Calculated properties

| crystal | space group | functional | result |
|---|---|---|---|
| MgCd3S3Se | Pmmm | r2SCAN | mean nearest-neighbour (NN) distance of magnesium for a coordination number of 6 2.709 Å |
| Mg3ZnW4N8 | C2/m, no. 12 | r2SCAN | mean nearest-neighbour (NN) distance of magnesium for a coordination number of 6 2.154 Å; mean nearest-neighbour (NN) distance of zinc for a coordination number of 6 2.170 Å |